Relaxed structures from a DFT study of interstitial Si near the interface of SiO2 on Si3N4

They can include metastable forms and reference structures, such as a clean host or a free molecule. Learned potentials proposed many of the starting structures, and made any amorphous part.

A periodic cell (H11N81O75Si98), relaxed in r2SCAN:
265
Lattice="11.3 0 0 0 11.3 0 0.0291 0.0511 25.4063" pbc="T T T"
O 6.302 10.145 0.12
Si 6.867 8.623 0.229
N 1.798 6.479 0.334
Si 3.213 9.738 0.292
O 10.495 10.59 0.316
O 8.986 5.907 0.372
N 10.717 7.867 0.413
Si 9.636 2.254 0.676
O 4.972 5.937 0.801
N 4.186 8.376 0.805
O 11.089 2.95 0.925
N 1.671 9.277 0.857
Si 1.154 2.014 1.059
Si 6.104 4.816 1.093
N 3.777 11.155 1.069
N 8.307 3.105 1.269
Si 3.471 3.833 1.322
Si 5.511 10.922 1.262
Si 10.01 6.623 1.401
N 6.265 1.053 1.595
O 2.556 2.539 1.674
N 5.08 3.524 1.726
N 9.262 0.874 1.823
N 6.63 7.972 1.82
Si 10.616 11.129 1.879
N 11.209 5.516 1.987
Si 1.531 6.143 1.956
Si 7.774 1.605 2.058
N 0.673 0.885 2.218
N 2.712 4.968 2.331
N 7.106 5.293 2.429
Si 5.034 8.427 2.367
Si 1.308 9.2 2.56
Si 5.519 2.165 2.714
Si 8.04 3.903 2.779
N 10.983 9.77 2.845
N 5.213 10.069 2.783
Si 7.401 6.937 2.947
N 9.157 7.12 2.891
H 10.274 9.049 2.933
Si 3.762 11.03 2.869
N 1.489 7.553 3.064
N 7.078 2.558 3.392
Si 10.986 4.624 3.44
H 3.63 6.909 3.484
N 2.39 10.192 3.492
N 4.311 1.273 3.624
N 0.882 3.433 3.74
N 9.495 3.857 3.71
N 4.415 7.505 3.693
Si 0.71 1.701 3.831
Si 2.387 4.251 3.85
H 9.717 1.847 4.088
N 10.467 1.28 4.45
Si 9.671 6.731 4.528
N 11.176 6.01 4.627
N 6.842 7.394 4.579
N 2.432 5.681 4.727
Si 1.359 6.933 4.719
N 1.967 1.147 4.901
N 3.443 3.532 4.989
Si 3.534 1.869 5.101
N 8.455 5.562 5.11
Si 1.913 10.717 5.084
H 7.4 2.477 5.181
Si 5.263 7.223 5.162
Si 9.035 4.018 5.428
N 0.346 10.397 5.654
Si 10.294 0.297 5.777
N 9.282 7.789 5.843
N 8.061 2.712 5.931
Si 7.804 6.852 5.921
Si 3.33 5 5.954
N 4.891 5.674 6.016
N 1.875 7.713 6.208
N 3.116 10.146 6.205
H 10.885 4.979 6.308
N 8.931 10.685 6.295
H 5.601 10.695 6.357
N 10.214 4.274 6.595
N 5.095 8.282 6.571
N 4.202 1.54 6.675
Si 3.382 8.533 6.792
Si 9.308 9.084 6.899
Si 4.336 11.132 6.936
N 10.768 0.835 7.306
N 2.302 5.186 7.365
Si 5.821 5.275 7.429
N 7.032 6.557 7.402
Si 0.391 10.624 7.36
Si 7.495 2.479 7.53
N 6.09 3.547 7.643
Si 1.848 6.808 7.74
N 7.723 9.155 7.77
Si 8.01 10.888 7.792
N 6.826 0.864 7.925
Si 6.359 8.134 7.88
N 10.776 9.291 7.943
N 1.687 0.185 8.106
Si 4.692 2.565 8.077
N 0.618 3.145 8.222
Si 10.282 3.777 8.187
N 3.191 7.703 8.327
Si 0.592 1.481 8.373
N 8.98 2.678 8.438
Si 1.965 4.071 8.608
N 4.274 10.831 8.668
N 4.936 5.563 8.847
N 3.281 3.106 8.875
N 0.585 6.964 8.925
Si 5.69 0.389 9.242
Si 0.244 8.615 9.296
N 8.885 11.148 9.251
Si 4.324 7.032 9.449
Si 2.648 10.938 9.399
Si 9.488 1.439 9.533
N 10.206 4.859 9.523
N 5.661 8.164 9.509
H 5.295 4.996 9.608
N 5.118 1.882 9.696
N 11.167 1.231 9.925
N 1.714 9.54 9.859
N 1.669 4.837 10.129
H 9.372 4.759 10.085
Si 0.209 5.749 10.167
Si 3.587 2.302 10.405
N 6.476 10.73 10.374
N 2.493 0.952 10.637
Si 8.068 11.304 10.763
N 8.54 1.69 10.922
N 10.897 8.708 10.882
Si 5.923 9.183 10.89
N 3.845 6.476 11.018
H 8.75 7.115 11.016
Si 0.777 0.859 11.321
Si 2.872 5.025 11.316
Si 1.181 9.206 11.457
N 3.585 3.483 11.705
N 11.113 6.271 11.8
Si 9.931 7.582 11.755
N 4.504 9.124 11.936
O 7.11 8.92 12.007
Si 3.754 7.598 12.313
N 0.965 10.67 12.259
Si 9.273 1.447 12.446
N 2.025 7.997 12.404
N 8.666 11.023 12.39
N 11.05 1.7 12.489
O 2.16 5.397 12.743
Si 1.094 6.605 12.908
O 5.584 4.581 13.005
Si 7.427 10.129 13.121
N 6 11.131 13.178
Si 4.336 3.536 13.301
N 9.555 8.199 13.315
Si 4.589 10.164 13.351
H 10.192 8.942 13.587
O 3.238 11.019 13.56
O 4.808 2.057 13.69
N 4.597 6.928 13.739
Si 1.672 10.701 13.797
Si 5.988 5.881 13.911
O 7.367 6.789 13.855
Si 8.564 3.063 13.989
Si 0.191 1.885 14.098
Si 6.019 1.171 14.26
O 7.263 2.148 14.44
O 1.057 3.192 14.4
O 0.732 6.856 14.483
Si 8.331 7.97 14.499
O 1.002 0.598 14.627
O 3.477 3.928 14.674
O 1.379 9.4 14.683
N 7.512 9.493 14.73
N 4.778 9.395 14.902
O 10.162 1.966 15.093
Si 4.429 7.781 15.231
O 6.238 5.12 15.331
Si 1.433 7.98 15.442
Si 2.201 3.394 15.54
O 5.928 0.402 15.696
Si 6.136 10.067 15.727
O 2.943 7.534 15.788
O 9.03 7.744 15.941
O 2.418 1.947 16.307
O 5.526 7.303 16.35
O 1.543 4.466 16.6
Si 10.203 1.933 16.742
Si 6.3 5.917 16.729
O 10.459 5.834 16.843
O 0.762 8.22 16.887
O 8.724 1.492 17.137
O 0.078 0.965 17.233
Si 9.238 6.811 17.237
O 10.522 3.372 17.335
O 6.065 9.78 17.337
Si 1.687 0.897 17.371
Si 0.137 4.692 17.416
O 7.771 6.104 17.39
O 1.951 10.567 17.441
O 5.434 5.039 17.729
Si 1.196 9.25 18.078
O 4.66 2.717 18.385
Si 7.94 1.712 18.531
O 7.245 3.174 18.587
O 9.624 7.547 18.645
O 6.826 0.597 18.669
Si 5.773 3.842 18.739
O 11.083 9.725 18.727
Si 5.793 10.683 18.665
O 4.349 0.098 18.827
O 2.232 1.514 18.77
O 0.404 5.024 18.954
Si 3.801 1.587 19.166
O 2.081 8.397 19.17
Si 9.965 8.867 19.537
O 9.027 1.453 19.691
O 8.552 9.604 19.789
O 6.012 9.803 20.014
O 5.717 4.582 20.171
O 3.829 6.55 20.184
Si 0.692 4.959 20.533
Si 2.497 7.462 20.453
O 3.902 2.097 20.693
O 1.812 3.804 20.721
O 1.301 6.432 20.896
Si 7.373 9.831 20.895
O 10.608 8.745 21.037
Si 4.828 5.6 21.066
Si 8.962 0.978 21.239
O 10.633 4.559 21.366
Si 3.109 3.242 21.512
O 7.66 11.32 21.526
O 10.245 0.064 21.595
O 2.877 8.442 21.699
O 8.949 2.401 22.017
O 3.967 4.547 21.959
O 5.792 6.525 21.954
O 7.308 8.688 22.039
Si 10.845 9.958 22.122
O 1.125 10.262 22.348
Si 10.021 3.529 22.496
O 2.644 2.458 22.819
Si 6.811 7.375 22.875
Si 2.19 9.198 22.944
O 11.265 2.65 23.016
O 8.082 6.444 23.275
O 10.134 9.465 23.483
Si 1.39 2.922 23.69
O 9.305 4.279 23.744
O 1.429 4.607 23.75
O 1.272 8.14 23.772
O 3.669 6.539 23.992
O 3.223 9.819 24.043
N 6.105 7.771 24.387
Si 8.312 5.343 24.456
Si 2.529 5.499 24.569
H 9.543 1.795 24.721
O 1.503 1.856 24.908
O 6.89 4.768 25.028
Si 4.689 7.169 25.127
Si 9.957 9.27 25.074
O 3.346 4.234 25.177
O 8.438 8.879 25.328
Si 1.072 7.994 25.366

A periodic cell (H11N81O75Si98, charge -2), relaxed in r2SCAN:
265
Lattice="11.3 0 0 0 11.3 0 0.0291 0.0511 25.4063" pbc="T T T"
O 6.299 10.079 0.087
Si 6.873 8.563 0.214
N 1.776 6.434 0.319
Si 3.22 9.665 0.29
O 10.512 10.543 0.303
O 8.982 5.894 0.369
N 10.71 7.827 0.406
Si 9.648 2.206 0.672
O 4.989 5.871 0.767
N 4.193 8.3 0.778
O 11.104 2.906 0.881
N 1.682 9.213 0.871
Si 1.169 1.972 1.041
N 3.789 11.079 1.047
Si 6.124 4.759 1.09
Si 5.526 10.861 1.242
N 8.328 3.063 1.27
Si 3.477 3.809 1.329
Si 10.009 6.591 1.42
N 6.289 0.995 1.546
O 2.564 2.507 1.648
N 5.093 3.465 1.681
N 9.274 0.821 1.797
N 6.647 7.895 1.786
Si 10.638 11.081 1.874
Si 7.786 1.553 2.044
N 11.201 5.479 1.987
Si 1.524 6.105 1.956
N 0.683 0.841 2.187
N 2.716 4.961 2.313
Si 5.048 8.341 2.342
N 7.117 5.244 2.43
Si 1.33 9.123 2.592
Si 5.521 2.1 2.675
N 5.236 9.979 2.742
Si 8.046 3.849 2.791
N 11.004 9.717 2.834
Si 3.779 10.925 2.846
N 9.168 7.093 2.901
Si 7.416 6.895 2.96
H 10.282 9.018 2.975
N 1.527 7.476 3.087
N 7.078 2.493 3.37
H 3.694 6.771 3.45
N 4.345 1.138 3.526
Si 10.991 4.604 3.465
N 2.409 10.122 3.507
N 0.89 3.41 3.711
N 9.485 3.846 3.732
N 4.428 7.431 3.66
Si 0.706 1.682 3.804
Si 2.428 4.226 3.837
H 9.733 1.896 4.112
N 10.457 1.261 4.412
N 11.198 5.99 4.628
Si 9.704 6.739 4.563
N 6.851 7.394 4.56
N 3.633 3.447 4.662
N 1.973 1.119 4.821
Si 1.441 6.826 4.771
Si 3.553 1.815 4.925
N 2.463 5.533 4.861
Si 1.922 10.704 5.1
H 7.373 2.49 5.237
N 8.491 5.584 5.15
Si 5.263 7.184 5.154
Si 9.033 4.02 5.46
N 0.339 10.427 5.657
Si 10.278 0.334 5.787
N 9.287 7.84 5.836
Si 7.812 6.888 5.922
N 8.05 2.726 5.966
N 4.95 5.666 5.962
Si 3.477 4.722 6.083
N 1.895 7.714 6.2
N 3.129 10.181 6.243
H 10.979 4.877 6.284
N 8.901 10.744 6.314
N 4.189 1.558 6.503
N 5.091 8.28 6.545
H 5.593 10.691 6.485
N 10.268 4.216 6.576
Si 3.387 8.548 6.79
Si 9.285 9.143 6.909
Si 4.332 11.22 6.997
N 10.774 0.886 7.296
N 2.267 5.209 7.443
Si 5.836 5.309 7.41
N 7.048 6.607 7.406
Si 0.385 10.666 7.363
Si 4.374 3.038 7.473
Si 7.449 2.524 7.586
N 6.091 3.59 7.658
Si 1.857 6.812 7.754
N 7.702 9.201 7.767
Si 7.945 10.947 7.827
Si 6.346 8.169 7.865
N 10.768 9.335 7.949
N 6.787 0.946 8.012
N 1.671 0.217 8.118
Si 10.315 3.787 8.194
N 0.649 3.163 8.275
N 3.186 7.75 8.336
Si 0.585 1.508 8.396
N 8.979 2.727 8.457
Si 2.03 4.059 8.675
N 4.243 11.056 8.737
N 4.951 5.609 8.835
N 3.37 3.04 8.921
N 0.606 7.026 8.96
N 8.894 11.181 9.242
Si 0.253 8.67 9.301
Si 5.645 0.601 9.418
Si 4.313 7.053 9.445
Si 2.63 11.043 9.442
Si 9.47 1.478 9.535
N 10.223 4.904 9.499
N 5.639 8.195 9.495
H 5.207 4.941 9.551
N 11.136 1.253 9.937
N 1.712 9.607 9.881
H 9.341 4.892 9.989
N 1.659 4.84 10.184
Si 0.225 5.786 10.158
N 6.516 10.708 10.32
N 5.259 1.824 10.418
Si 3.7 2.309 10.495
N 2.435 1.024 10.677
Si 8.062 11.317 10.746
N 8.53 1.703 10.931
N 10.885 8.766 10.887
Si 5.92 9.219 10.861
N 3.819 6.505 11.024
H 8.744 7.162 10.993
Si 0.768 0.918 11.321
Si 2.841 5.054 11.372
Si 1.164 9.27 11.464
Si 9.927 7.626 11.732
N 3.509 3.532 11.791
N 11.102 6.318 11.795
N 4.495 9.159 11.929
O 7.074 8.93 12.026
Si 3.736 7.639 12.301
N 0.921 10.719 12.284
Si 9.256 1.457 12.443
N 2.011 8.063 12.43
N 8.663 11.033 12.391
N 11.028 1.746 12.501
O 2.141 5.479 12.795
Si 1.066 6.672 12.91
O 5.588 4.588 13.035
Si 7.407 10.156 13.103
N 5.988 11.161 13.196
Si 4.315 3.561 13.32
N 9.547 8.232 13.302
Si 4.577 10.195 13.333
H 10.132 9.032 13.527
O 3.223 11.035 13.574
N 4.595 6.959 13.738
O 4.758 2.091 13.791
Si 1.653 10.745 13.798
Si 8.523 3.09 13.947
Si 5.98 5.906 13.906
O 7.366 6.805 13.857
Si 0.182 1.928 14.097
Si 5.997 1.202 14.267
O 1.032 3.243 14.43
O 7.236 2.19 14.454
O 0.683 6.917 14.488
Si 8.325 7.998 14.478
O 1.018 0.66 14.637
O 3.466 3.988 14.713
O 1.34 9.467 14.722
N 7.511 9.517 14.724
N 4.772 9.424 14.9
O 10.16 1.98 15.104
Si 4.412 7.812 15.22
O 6.234 5.165 15.341
Si 1.407 8.027 15.431
Si 2.192 3.437 15.55
O 5.939 0.425 15.712
Si 6.138 10.09 15.705
O 2.918 7.578 15.769
O 9.019 7.759 15.93
O 2.408 1.987 16.328
O 5.473 7.327 16.379
O 1.526 4.492 16.631
Si 10.201 1.936 16.738
Si 6.272 5.954 16.734
O 10.42 5.829 16.846
O 0.752 8.232 16.897
O 8.73 1.473 17.149
O 0.074 0.972 17.249
Si 9.215 6.83 17.224
O 6.086 9.791 17.325
Si 1.684 0.912 17.362
O 10.508 3.369 17.358
Si 0.11 4.7 17.421
O 7.739 6.153 17.41
O 1.953 10.579 17.447
O 5.429 5.044 17.732
Si 1.198 9.261 18.077
O 4.672 2.704 18.363
Si 7.945 1.707 18.534
O 7.253 3.172 18.577
O 9.624 7.562 18.631
O 6.825 0.602 18.695
Si 5.777 3.836 18.719
O 11.091 9.74 18.74
Si 5.803 10.677 18.654
O 4.356 0.087 18.821
O 2.238 1.507 18.772
O 0.366 5.039 18.963
Si 3.81 1.579 19.148
O 2.079 8.397 19.172
Si 9.969 8.871 19.53
O 9.025 1.449 19.703
O 8.557 9.611 19.784
O 6.017 9.792 20.005
O 5.714 4.558 20.161
O 3.826 6.536 20.168
Si 2.496 7.449 20.446
Si 0.687 4.948 20.532
O 3.918 2.096 20.673
O 1.813 3.793 20.693
O 1.304 6.418 20.896
Si 7.375 9.815 20.891
Si 4.826 5.583 21.048
O 10.604 8.727 21.029
Si 8.962 0.96 21.247
O 10.637 4.537 21.372
Si 3.107 3.229 21.492
O 7.66 11.3 21.534
O 10.245 11.342 21.594
O 2.877 8.417 21.696
O 3.961 4.534 21.941
O 5.802 6.504 21.923
O 8.951 2.381 22.029
O 7.318 8.655 22.019
Si 10.845 9.934 22.122
O 1.127 10.232 22.338
Si 10.035 3.502 22.506
O 2.646 2.429 22.788
Si 6.824 7.337 22.86
Si 2.183 9.162 22.947
O 11.279 2.61 22.996
O 8.092 6.397 23.251
O 10.134 9.435 23.474
Si 1.401 2.886 23.683
O 1.431 4.57 23.724
O 9.334 4.259 23.751
O 1.257 8.113 23.768
O 3.663 6.489 23.974
O 3.222 9.772 24.036
N 6.111 7.716 24.361
Si 8.326 5.315 24.458
Si 2.518 5.46 24.571
H 9.537 1.762 24.71
O 1.522 1.808 24.884
O 6.911 4.72 25.015
Si 4.698 7.105 25.105
Si 9.96 9.229 25.07
O 3.328 4.194 25.173
O 8.436 8.839 25.284
Si 1.065 7.954 25.37

A periodic cell (H11N81O75Si98, charge +2), relaxed in r2SCAN:
265
Lattice="11.3 0 0 0 11.3 0 0.0291 0.0511 25.4063" pbc="T T T"
O 6.287 10.134 0.119
Si 6.859 8.614 0.215
N 1.788 6.472 0.328
Si 3.219 9.736 0.309
O 10.496 10.588 0.331
O 8.978 5.921 0.377
N 10.714 7.868 0.421
Si 9.636 2.243 0.687
O 4.98 5.914 0.775
N 4.188 8.359 0.789
O 11.101 2.928 0.899
N 1.676 9.274 0.871
Si 1.17 2.001 1.061
Si 6.113 4.797 1.089
N 3.779 11.149 1.093
N 8.312 3.099 1.286
Si 3.474 3.828 1.338
Si 5.514 10.91 1.278
Si 10.007 6.623 1.411
N 6.271 1.037 1.619
O 2.558 2.537 1.699
N 5.084 3.511 1.731
N 9.267 0.87 1.836
N 6.624 7.955 1.802
Si 10.62 11.126 1.896
N 11.201 5.506 1.99
Si 1.523 6.133 1.955
Si 7.779 1.597 2.078
N 0.678 0.881 2.226
N 2.717 4.973 2.34
N 7.104 5.284 2.429
Si 5.029 8.408 2.356
Si 1.307 9.196 2.574
Si 5.521 2.155 2.731
Si 8.037 3.897 2.795
N 5.21 10.044 2.793
Si 7.393 6.929 2.939
N 9.148 7.117 2.896
N 10.985 9.769 2.863
Si 3.766 11.015 2.893
H 10.273 9.05 2.952
N 1.474 7.543 3.062
N 7.08 2.551 3.413
Si 10.976 4.622 3.449
H 3.633 6.859 3.444
N 2.385 10.183 3.519
N 4.316 1.261 3.652
N 0.876 3.436 3.743
N 9.488 3.854 3.733
N 4.398 7.478 3.669
Si 0.708 1.708 3.832
Si 2.38 4.251 3.856
H 9.72 1.87 4.081
N 10.463 1.299 4.454
Si 9.655 6.729 4.532
N 11.157 6.003 4.637
N 6.822 7.387 4.57
N 2.409 5.676 4.744
Si 1.335 6.927 4.712
N 1.956 1.155 4.912
N 3.432 3.533 5.003
Si 3.524 1.871 5.115
N 8.442 5.561 5.124
Si 5.237 7.21 5.14
Si 1.886 10.73 5.095
H 7.408 2.459 5.207
Si 9.026 4.021 5.449
N 0.321 10.43 5.684
Si 10.275 0.329 5.784
N 9.26 7.797 5.839
Si 7.782 6.856 5.913
N 8.058 2.712 5.965
Si 3.306 4.998 5.968
N 4.869 5.672 6.017
N 1.833 7.72 6.199
N 3.063 10.169 6.249
H 10.875 4.966 6.347
N 8.909 10.706 6.281
N 5.052 8.282 6.54
H 5.542 10.69 6.46
N 10.186 4.28 6.639
N 4.161 1.558 6.718
Si 3.34 8.542 6.769
Si 9.282 9.1 6.881
Si 4.265 11.153 6.992
N 10.724 0.869 7.329
N 2.281 5.196 7.397
Si 5.798 5.289 7.423
N 7.005 6.574 7.396
Si 0.357 10.656 7.386
Si 7.464 2.503 7.553
N 6.065 3.561 7.668
Si 1.807 6.824 7.734
Si 6.321 8.154 7.834
N 7.689 9.18 7.754
Si 7.976 10.909 7.752
N 6.798 0.884 7.947
N 10.742 9.305 7.95
Si 4.676 2.578 8.109
N 1.632 0.235 8.165
Si 10.253 3.806 8.236
N 0.595 3.179 8.284
N 3.136 7.744 8.312
Si 0.532 1.52 8.403
N 8.92 2.729 8.521
Si 1.961 4.088 8.654
N 4.209 10.873 8.733
N 4.9 5.575 8.834
N 3.289 3.138 8.941
N 0.578 6.972 8.971
N 8.877 11.174 9.212
Si 5.662 0.399 9.257
Si 0.188 8.62 9.305
Si 4.274 7.049 9.39
N 5.6 8.177 9.452
Si 2.591 10.991 9.454
Si 9.405 1.478 9.585
N 10.21 4.862 9.587
H 5.271 5.032 9.604
N 5.12 1.891 9.752
N 1.628 9.598 9.891
N 11.087 1.305 9.984
H 9.322 4.917 10.064
N 1.682 4.818 10.209
Si 0.224 5.746 10.211
N 6.464 10.674 10.335
Si 3.611 2.355 10.469
N 2.428 1.05 10.715
Si 8.046 11.178 10.687
Si 5.831 9.168 10.825
N 10.804 8.716 10.9
N 8.44 1.579 11.009
N 3.783 6.561 10.97
H 8.72 7.042 11.082
Si 0.692 0.909 11.347
Si 2.914 5.077 11.368
Si 1.06 9.269 11.462
N 3.775 3.583 11.791
N 11.117 6.265 11.845
Si 9.909 7.535 11.787
N 4.392 9.294 11.839
O 6.963 8.739 11.975
Si 3.625 7.767 12.171
N 0.901 10.735 12.291
N 8.671 10.766 12.3
N 1.926 8.074 12.366
Si 9.121 1.138 12.465
N 10.779 1.646 12.617
O 2.195 5.452 12.795
Si 1.103 6.645 12.922
Si 7.42 9.895 13.052
N 6.086 11.065 13.09
Si 4.567 10.268 13.303
Si 4.53 3.602 13.396
N 9.53 8.117 13.381
O 5.432 2.279 13.649
O 5.628 4.801 13.603
N 4.427 7.197 13.567
H 10.113 8.918 13.606
O 3.236 11.174 13.556
O 8.056 1.741 13.748
Si 1.673 10.767 13.799
Si 6.447 1.123 14.023
O 7.405 6.649 14.036
Si 0.127 1.886 14.135
Si 5.799 6.318 14.137
Si 8.768 3.456 14.288
O 1.142 3.1 14.358
O 0.778 6.917 14.504
Si 8.36 7.864 14.618
O 0.87 0.568 14.664
O 3.583 3.696 14.734
O 1.493 9.447 14.674
N 7.536 9.388 14.714
N 4.795 9.546 14.904
Si 4.341 7.913 15.131
O 10.15 2.185 15.169
O 6.408 0.502 15.533
Si 2.28 3.199 15.53
Si 1.445 8.048 15.465
O 7.952 3.645 15.716
O 5.511 6.9 15.683
Si 6.236 10.138 15.658
O 2.955 7.656 15.897
O 8.997 7.58 16.083
O 2.527 1.743 16.249
O 1.653 4.202 16.664
Si 10.257 1.983 16.82
O 10.864 5.888 16.802
O 0.693 8.314 16.862
Si 7.547 4.396 17.062
O 5.957 4.689 17.149
O 0.143 1.022 17.219
O 8.817 1.399 17.187
Si 9.572 6.717 17.315
O 6.1 9.88 17.269
Si 1.742 0.843 17.379
O 10.477 3.438 17.431
Si 0.305 4.626 17.475
O 1.977 10.538 17.481
O 8.433 5.571 17.617
Si 1.167 9.257 18.107
O 4.606 2.71 18.271
O 7.333 3.212 18.364
Si 8.008 1.638 18.546
Si 5.653 3.871 18.513
Si 5.801 10.702 18.645
O 6.764 0.701 18.674
O 9.809 7.511 18.704
O 11.075 9.79 18.749
O 4.349 0.104 18.782
O 2.23 1.534 18.763
O 0.525 4.973 19.003
Si 3.793 1.577 19.154
O 2.014 8.37 19.181
Si 10.019 8.877 19.584
O 9.015 1.513 19.755
O 5.63 4.793 19.791
O 8.57 9.559 19.774
O 6.05 9.818 19.969
O 3.78 6.593 20.181
Si 2.45 7.488 20.497
O 3.983 2.11 20.649
Si 0.745 4.941 20.605
O 1.905 3.824 20.77
Si 7.397 9.812 20.889
Si 4.851 5.662 20.968
O 1.286 6.438 20.959
O 10.66 8.769 21.07
Si 8.971 0.982 21.31
O 10.668 4.515 21.375
Si 3.207 3.24 21.527
O 7.669 11.311 21.503
O 10.257 0.068 21.594
O 2.858 8.489 21.702
O 5.875 6.523 21.835
O 4.168 4.499 21.859
O 7.325 8.679 22.025
O 8.97 2.398 22.081
Si 10.87 9.981 22.168
O 1.14 10.313 22.387
Si 10.075 3.512 22.549
O 2.745 2.463 22.832
Si 6.833 7.354 22.86
O 0.034 2.622 23.008
Si 2.196 9.232 22.977
O 8.09 6.408 23.257
O 10.131 9.485 23.499
Si 1.46 2.909 23.693
O 1.474 4.599 23.7
O 9.366 4.286 23.776
O 1.274 8.165 23.781
O 3.673 6.518 23.971
O 3.241 9.839 24.058
N 6.103 7.757 24.354
Si 8.328 5.331 24.467
Si 2.53 5.496 24.576
H 9.524 1.787 24.73
O 1.561 1.851 24.913
O 6.907 4.744 25.022
Si 4.693 7.153 25.113
Si 9.951 9.272 25.094
O 3.326 4.222 25.191
O 8.428 8.873 25.306
Si 1.071 7.998 25.378
